At the r2SCAN+rVV10 level, a surface Ga atom (bonded to 4 O, and to S of the adsorbate; 1.9 Å below the adsorbate-free surface's top heavy atom) beside the adsorbed product of the step OH* + H2S → SH* + H2O on OH-covered β-Ga2O3(010) (terminal hydroxyl density 5.8 nm⁻², bridging hydroxyl density 5.8 nm⁻²) (adsorbate coverage of 0.73 per nm²) (remark: the product may have lower forms) shows a shortest Ga–O bond of 1.89 Å, a largest bond length d(Ga–O) of 2.04 Å and a Ga(surface)-S(adsorbate) bond distance of 2.28 Å.